rev-vdW-DF2 run on the reaction MoBr4* + H* → MoBr3* + HBr* on Si-terminated Mo3Si(110) precovered with 14.8 H per nm², 1.35 nm² cell (remark: the barrier may be too high, as the path starts above the reactants' lowest state; the layer rearranges into a higher form than its reference, and a lower one may exist) finished: Mo-Br bond length in the transition state (breaking bond) = 4.00 Å, transition-state Br–H distance for the bond being formed = 1.87 Å, absolute value of the transition-state imaginary frequency, frozen slab = 648 1/cm, net atomic Bader charges summed over the adsorbate in the transition state = -1.01 e, ZPE correction to the forward barrier = -0.11 eV
rev-vdW-DF2 run on the reaction MoO2Br2* → MoO2Br* + Br* on Mo(110) precovered with 14.3 Zn per nm², 1.12 nm² cell finished: Mo-Br bond length in the transition state (breaking bond) = 3.17 Å, net atomic Bader charges summed over the adsorbate in the transition state = -0.94 e